At the r²SCAN level, orthorhombic FeNdO₃ (remark: 4f levels left out) shows a calculated smallest valence-to-conduction band separation at the same k-point of 1.69 eV. Experiment gives FeNdO3 (Pnma) an optical gap of 2.06 eV (orthorhombic). According to r²SCAN, AlC₃Ta₄ (P6₃/mmc) has a cohesive energy of 7.87 eV atom⁻¹.